Calculated properties

We ran HSE06 on O-deficient site (V_O) with added N close to the a-SiO2/a-InGaZnO4 interface (in the amorphous InGaZnO4, 1.2 Å away from interface 2) (remark: one site in one model; shallow levels aren't counted; the defect moves or rebonds away from this site; includes a wider rearrangement of the stack; a more oxidized form may be more stable; a charge that is stable in HSE06 wasn't tried in r2SCAN) and found that its stable charge with the Fermi level at the VBM of amorphous InGaZnO4 is 5 e.